DFT results

* amorphous-phase InGaZnO₄, Zn atom (neighbours O at 1.88, 1.99 and 2.02 Å; nearest metal Ga at 2.84 Å; 1.96 Å from the defect) at an O vacancy (charge +1; the missing O was bonded to 1 Ga and 3 Zn; nearest metals Ga at 1.6 Å, Zn at 2.0 Å, Zn at 2.7 Å, Zn at 2.8 Å and Ga at 3.6 Å): r2SCAN (remark: not checked against measurements; a learned potential made the glass; the isotropic part lacks core polarization; this form is never the stable one in HSE06) ⁶⁷Zn Fermi contact coupling constant 38.2 MHz, smallest-magnitude principal component of the zinc-67 hyperfine interaction 28.5 MHz, intermediate-magnitude principal component of the zinc-67 hyperfine interaction 33.2 MHz, ⁶⁷Zn hyperfine coupling A_zz (largest-magnitude principal value) 53.0 MHz